an adlayer of Cp on Mo(110), 1.75 nm² cell
functional: rev-vdW-DF2
WF at 2.3 per nm²: 3.47 eV
mean net charge per adsorbate from Bader analysis, coverage 2.3 per nm²: -1.05 e
WF at 2.9 per nm²: 3.50 eV
mean net charge per adsorbate from Bader analysis, coverage 2.9 per nm²: -1.06 e
WF at 3.4 per nm²: 3.52 eV
mean net charge per adsorbate from Bader analysis, coverage 3.4 per nm²: -1.08 e

magnesia, Zr_Mg, charge +2, no free-carrier scattering
functional: r2SCAN + T-matrix and Boltzmann transport
remark: this method missed its lab check on dopants that give free carriers; the defect's scattering is probably a little low
phononic thermal conductivity at 300 K with 1 × 10¹⁷ defects per cubic centimeter: 53.8 W m-1 K-1
κ_lat(300 K) at a defect concentration of 1×10¹⁸ cm⁻³: 53.5 W m-1 K-1
κ_lat(300 K) at a defect concentration of 1×10¹⁹ cm⁻³: 51.2 W m-1 K-1
lattice heat conductivity for 1 × 10²⁰ defects per cubic centimetre at 300 K: 39.4 W m-1 K-1
lattice thermal conductivity at 300 K for a defect concentration of 1 × 10²¹ cm⁻³: 19.1 W m-1 K-1

a bilayer of α-In2Se3-type Ga2Se3 (fourfold side down) on α-In2Se3-type Ga2Se3 (fourfold side up) sliding from AcBbA BcCaB to AcBbA CaAbC stacking, sites lettered from the bottom, anions in capitals
functional: optB86b-vdW
remark: not checked against measurements; sensitive to the choice of valence shells
formation energy of a shear domain wall within the FK model: 0.613 eV/nm
tensile-type domain boundary energy (Frenkel-Kontorova): 1.155 eV/nm
tensile domain wall width (Frenkel-Kontorova model): 7.11 nm

the reaction Ir(CH2CHCHCH2)(Cp)* → Ir(CH2CHCHCH2)* + (Cp)* on Ir(211)
functional: RPBE//rev-vdW-DF2
remark: the saddle has no imaginary mode on a rigid slab; the barrier may be far too high, as the path may not begin at the reactant's lowest pose; DFT didn't follow the whole path
intrinsic activation energy of the surface step, from the adsorbed reactant: 0.65 eV
E_TS relative to the gas-phase reactant: -1.19 eV

titanium mononitride (Fm3̄m, No. 225), free-standing 1.8 nm thick (110) film, 12 atomic layers
functional: RPBE on rescaled r2SCAN geometries
remark: not checked against measurements
excess energy with respect to bulk at 0 K: 0.159 eV per atom
(E − E_bulk)/A at 0 K (A the nominal surface area): 2.37 J m⁻²

P substitutional at the Te site of freestanding single-layer 2H-MoTe₂
functional: dielectric-dependent range-separated hybrid r2SCAN
highest accessible stable charge state q: 1 e
most negative stable charge state: -1 e

Ga₁₂PdY₄ (Im3̄m, No. 229), r2SCAN structure
functional: r2SCAN + Boltzmann transport with a constant mean free path
remark: this method missed its lab check; the bands' parts of the mean Hall coefficient nearly cancel, so unequal scattering could change even its sign
ordinary low-field Hall coefficient R_H at 295 K (negative for electrons): 7.13 ×10⁻¹⁰ m³/C

Nb (Im-3m), Mo on Nb's site at the top of the slip by 1/2[1-11] on (110)
functional: RPBE on r2SCAN geometries
remark: not checked against measurements
ΔE_seg (site adjacent to the fault plane, nearest position, negative = segregation favored): 0.191 eV
ΔE_seg (most favorable site near the fault, negative = segregation favored): -0.003 eV

amorphous 1:2:1 indium-gallium-zinc oxide, Ga atom (bonded to 4 O; 3.93 Å from the defect) at interstitial H (charge -1; as H on metal; nearest metals Zn at 1.7 Å, In at 2.0 Å, In at 2.6 Å, Zn at 3.0 Å and Ga at 3.1 Å)
functional: DFT (r2SCAN)
remark: such values missed their lab check; a learned potential made the glass; usually not the lowest form at this charge
⁷¹Ga QCC (C_Q): 20.5 MHz
electric field gradient asymmetry parameter: 0.35

amorphous InZnO_x (In/Zn = 1/3), Zn atom (bonded to 4 O at 1.95 to 2.09 Å), defect-free, quenched sample 1
functional: DFT (r2SCAN)
remark: such values missed their lab check; a learned potential made the glass
⁶⁷Zn C_Q: 21.9 MHz
electric field gradient asymmetry parameter: 0.80

the reaction CH3CH(CH3)CH2C(CH3)CH3* → CH3CH(CH3)CHC(CH3)CH3* + H* on Ru(10-11)
functional: RPBE//rev-vdW-DF2
intrinsic activation energy of the surface step, from the adsorbed reactant: 0.08 eV

InGaZnO₄ (amorphous, low density, 4.75 g/cm³), O atom (bonded to 2 In and 1 Ga; 3.00 Å from the defect) at interstitial H (charge -1; as H on metal; nearest metals Zn at 1.6 Å, In at 2.5 Å, Zn at 2.7 Å, Zn at 3.0 Å and In at 3.1 Å)
functional: DFT (r2SCAN)
remark: such values missed their lab check; a learned potential made the glass; usually not the lowest form at this charge; includes a lasting rearrangement of the glass
electric quadrupole coupling constant C_Q of the O-17 nucleus: 5.36 MHz
electric field gradient asymmetry parameter: 0.39

alpha-quartz SiO2 (P3221), interstitial Au
functional: hybrid DFT (HSE06)
remark: a lower state may be missing; spin-orbit coupling matters here, and is left out; less sure for a partly filled d or f shell; the carriers may be the host's own; a charge may not be stable; the host's gap may be too narrow; this method missed its lab check
(+/2+) defect level above the top of the valence band: 0.73 eV
(+/2+) defect level below the bottom of the conduction band: 7.09 eV

β-Si3N4 (P63/m), interstitial Ir, in its lowest form at each charge
functional: DD-r2SCAN
remark: the supercell may bias an open shell's anisotropy; not checked against measurements
slope of the defect formation energy versus biaxial strain in the (001) plane (tensile positive) for charge state 0: -88 meV/%
dE_f/dε for uniaxial stress ∥ [100] (ε > 0 in tension, q = 0, min. over orientations): -38 meV/%
strain derivative of the defect formation energy for uniaxial stress along [100] (tensile strain positive), charge state 0, maximum over defect orientations: -10 meV/%

antipolar orthorhombic (Pbca) Hf0.5Zr0.5O2 with In on 6.25% of the cation sites and Ta on 6.25% of the cation sites, stress-free, one quasi-random Hf14Zr14In2Ta2O64 cell
functional: HSE06 on r2SCAN+rVV10 geometries
remark: not checked against measurements
E − E_Pca2_1: -8.0 meV per formula unit

gas-phase reaction GeH3Cl → GeH3 + Cl
functional: a collision-limit estimate on r2SCAN-D4//PBE0-D3(BJ)
remark: not checked against measurements
log10(k∞,max/s⁻¹) at 200 °C: -26.9
log10(k∞,max/s⁻¹) at 300 °C: -19.3
log10(k∞,max/s⁻¹) at 400 °C: -14.0

interstitial Ru in amorphous Al₂SiO₅, charge 0, mean over cells
functional: PBEsol on r2SCAN geometries
remark: not checked against measurements; a learned potential made the glass
effective migration barrier over 10 Å, measured from the lowest site: 2.59 eV

nitrided SiO2 on Si0.75Ge0.25(110) strained to Si, Si atom (bonded to 4 Si at 2.34 to 2.36 Å; 6.5 Å into the Si0.75Ge0.25 from the interface) in a stack
functional: r2SCAN ΔSCF on HSE06 geometries
remark: atoms' shifts narrowly missed their lab check; one small model of the interface; the frozen core made Si's shifts 12% too large in test molecules
ΔE_B(Si 2p) referenced to the average line position inside the Si₀.₇₅Ge₀.₂₅: -0.01 eV

amorphous In-Ga-Zn oxide (In:Ga:Zn = 1:1:2), O atom (bonded to 2 Ga and 2 Zn; to 2 Ga and 1 Zn without the defect; 3.24 Å from the defect) at an O vacancy (charge 0; the missing O was bonded to 1 In and 2 Ga; nearest metals Ga at 1.5 Å, Ga at 1.6 Å, In at 2.3 Å, Zn at 3.1 Å and Ga at 3.4 Å)
functional: LAK on r2SCAN geometries
remark: such values missed their lab check; a learned potential made the glass
electric quadrupole coupling constant C_Q of the O-17 nucleus: 2.96 MHz

4H-silicon carbide, In_Si, 4H polytype, charge 0, spin 1/2, on the hexagonal site of Si, about C1 symmetry, nucleus: Si with 4 C at 1.86 to 1.90 Å, 1.86 Å from the atom with the most spin
functional: DD-PBE0 on HSE06 geometries
∫(ρ↑ − ρ↓) dV over the atom's Voronoi cell: 0.010 electrons

gaseous TiCl3(NHMe)⁻, doublet, anion of: trichloro(methylamido)titanium
functional: ωB97X-D3(BJ)
net atomic charge of titanium in the Hirshfeld scheme: 0.29 e
Hirshfeld charge on each Cl atom: -0.35 e
Hirshfeld charge on the methylamido ligand: -0.24 e
Hirshfeld spin population on the Ti atom: 0.90
Hirshfeld atomic spin population of each Cl: 0.03
Hirshfeld spin population on the methylamido ligand: 0.02

reaction Ni(cyclo[CCHCHCHCH])(Cp)* → Ni(Cp)* + cyclo[CCHCHCHCH]* on Ni/Si-terminated NiSi(111)
functional: RPBE//rev-vdW-DF2
remark: the saddle has no imaginary mode on a rigid slab; the top lies below the separated reactants or products
intrinsic activation energy of the surface step, from the adsorbed reactant: -0.01 eV

rutile TiO2 with 2 Al for Ti and 1 O vacancy in 8 formula units, lowest arrangement found, (100) film at +1% biaxial strain, space group P1, the ideal rutile cell's axes, single domain at 0 K and fixed strain
functional: DFT (PBEsol)
remark: the same calculation in r2SCAN+rVV10 missed its lab check; undoped rutile TiO2 comes out much too soft
mean zero-frequency dielectric permittivity ε(0): 49.4
out-of-plane static dielectric constant: 28.7
static dielectric tensor component ε_aa: 28.7
static dielectric tensor component ε_bb: 30.0
ε_c(0): 89.5

Mo(111)/wz-AlN(0001)/Mo(111) heterostructure under short-circuit conditions, 8 cation planes thick, bcc Mo strained to fit the film, abrupt single-domain model
functional: LDA on r2SCAN+rVV10 geometries
remark: the same calculation in HSE06 missed its lab check; an electrode reconstructed
φ_Bn at the interface where P points from the electrode into the film: 2.43 eV
electron barrier height for polarization directed toward the interface: 2.40 eV
hole Schottky barrier height with polarization pointing away from the interface: 1.89 eV
Schottky barrier for holes Φ_Bp (P toward the contact): 1.92 eV

V_O defect in amorphous In-Ga-Zn oxide, In/Ga/Zn = 3/1/2, 168-atom sample no. 2
functional: HISS + transition-state theory with r2SCAN prefactors
remark: a learned potential made the glass; not checked against measurements
activation energy of the defect diffusion coefficient, charge +2, 100–400 °C: 1.28 eV
log₁₀(D₀ / cm² s⁻¹) for charge state +2, 100–400 °C: -1.6

near-surface N out-diffusion in W(110), 1.8 N atoms/nm², from its most stable site up to 2.15 Å deep to that on the surface
functional: rev-vdW-DF2 + harmonic transition-state theory
base-10 logarithm of the rate constant in s⁻¹ at 200 °C: 11.2
base-10 logarithm of the rate constant in s⁻¹ at 300 °C: 11.5
base-10 logarithm of the rate constant in s⁻¹ at 400 °C: 11.7

delta-tantalum mononitride (Fm3̄m, No. 225), r2SCAN structure
functional: r2SCAN with spin–orbit coupling
remark: the lattice has imaginary phonons at 295 K in one or more functionals
Sharvin conductance per unit area through the (001) plane: 1.39 ×10¹⁵ S/m²
Sharvin conductance per unit area through the (110) plane: 1.55 ×10¹⁵ S/m²
Sharvin conductance per unit area through the (111) plane: 1.58 ×10¹⁵ S/m²

amorphous 2:3:1 indium-gallium-zinc oxide, In atom (neighbours O at 2.09, 2.11, 2.20, 2.25 and 2.32 Å; H at 2.00 Å; nearest metal In at 2.98 Å; 2.0 Å from the defect) at an O vacancy holding one H (charge 0; as H on metal; the missing O was bonded to 1 In and 2 Ga; nearest metals Ga at 1.8 Å, Ga at 1.9 Å, In at 2.2 Å, Ga at 3.5 Å and Ga at 3.8 Å)
functional: DFT (r2SCAN)
remark: not checked against measurements; a learned potential made the glass; this method's Ga and In couplings were 30 to 70% too small in two measured radicals; the isotropic part lacks core polarization; this form is never the stable one in HSE06
isotropic hyperfine constant A_iso of ¹¹⁵In: -111 MHz
principal hyperfine parameter A_ii of ¹¹⁵In (smallest in magnitude): -104 MHz
second-strongest principal hyperfine coupling to the indium-115 nucleus: -113 MHz
largest-magnitude principal value of the ¹¹⁵In hyperfine tensor: -117 MHz

AlH(acac) adsorbate on Ni(111), acac: acetylacetonate
functional: RPBE//rev-vdW-DF2
remark: the same calculation in rev-vdW-DF2 missed its lab check
formation energy relative to Al(s), CH₄(g), H₂O(g) and H₂(g): 3.83 eV

hydroxylated monoclinic HfO2(-111), with 2.3 terminal OH and 2.3 bridging OH per nm², surface O atom (bonded to H and 2 Hf; 0.3 Å below the adsorbate-free surface's top heavy atom) beside intact adsorbed NMe3, coverage 0.76 per nm²
functional: r2SCAN+rVV10
d(O–H): 0.96 Å
length of the shortest oxygen–hafnium bond: 2.21 Å
O-Hf bond length (max): 2.30 Å

gas-phase reaction BEt3 + H2O → BEt2(OH) + C2H6
functional: PBE0-D3(BJ)
enthalpy of reaction at 298 K: -130.4 kJ mol⁻¹
reaction entropy ΔS_r (298 K, 1 bar): 8 J/(mol K)

molecular N₂ at an interstitial site in a-In-Zn-O (In:Zn atomic ratio 5:1), charge 0, as an N2 molecule, with N bonded to no metal, and N bonded to In at 2.61 Å
functional: DFT (r2SCAN)
remark: a learned potential made the glass
N–N bond distance: 1.097 Å
highest harmonic wavenumber of the defect with the host atoms frozen: 2347 1/cm
mean Bader atomic charge Q_B of the specified N atoms: -0.06 e